Calculated properties

Pt2Si in P-62m, Cr dopant on a Si site (CrSi) (site 1 of 2), 16.7% Cr / optB86b-vdW / N(E) within ~0.4 eV of EF 0.470 states/eV per atom / spin polarization ratio near the Fermi energy 48.34 % / net spin magnetisation per cell 2.062 Bohr magnetons / largest on-site spin moment 2.182 Bohr magnetons
TiP-type PZr, Sc dopant on a Zr site (ScZr), 25% Sc / DFT (r2SCAN) / N(E) within ~0.4 eV of EF 0.339 states/eV per atom
Al3B2Fe4 in P4/mmm, Sn dopant on an Al site (SnAl) (next to 2 Al, 4 B and 8 Fe), 1 in 12 / HSEsol / N(E) within ~0.4 eV of EF 0.169 states/eV per atom
In2Se in P63/mmc / DFT (PBEsol) (remark: doubtful) / N(E) within ~0.4 eV of EF 0.307 states/eV per atom
Ni7V in P-6m2, neutral missing Ni atom (Va_{Ni}) (site 2 of 3), 24-atom cell / optB88-vdW / N(E) within ~0.4 eV of EF 1.532 states/eV per atom
P3Pd7ScSr2 in I-4m2, neutral missing P atom (VP) (5-fold site), 26-atom cell / hybrid DFT (HSE06) / N(E) within ~0.4 eV of EF 0.342 states/eV per atom
Hf2N6Nb3Ta in P3m1, Ti dopant on a Hf site (TiHf) (site 1 of 2), 1 in 8 / r²SCAN+rVV10 / N(E) within ~0.4 eV of EF 0.253 states/eV per atom
Ag2Al2Co in I4mm, Ga dopant on an Al site (GaAl) (12-fold site), 1 in 10 / hybrid DFT (HSE06) / N(E) within ~0.4 eV of EF 0.232 states/eV per atom / spin polarization ratio near the Fermi energy -20.39 % / net spin magnetisation per cell 7.599 Bohr magnetons / largest on-site spin moment 1.686 Bohr magnetons
TiNbMnRu in P4mm, Re substituting for Mn, 1 in 8 / DFT (r2SCAN) / N(E) within ~0.4 eV of EF 0.321 states/eV per atom
B2LaNRh2 in I4/mmm / DFT (PBEsol) / N(E) within ~0.4 eV of EF 0.186 states/eV per atom
Nb2Ta3 in I4/mmm, Sc dopant on a Ta site (ScTa) (next to 4 Nb and 4 Ta), 1 in 15 / rev-vdW-DF2 / N(E) within ~0.4 eV of EF 1.389 states/eV per atom
CaPtPdAl2 in P4/nmm, neutral Pt-on-Al antisite (4-fold site), 30-atom cell / DFT (r2SCAN) / N(E) within ~0.4 eV of EF 0.424 states/eV per atom